Calculated properties

formula & theory & remark & formation energy [eV/atom] & experimental value \\
\hline
chalcopyrite AgGaTe$_{2}$ & LDA & doubtful: it includes the strain energy of another functional's geometry & -0.2 & formation enthalpy = -119.6 kJ/mol, or -0.3099 eV/atom (298 K, EMF) \\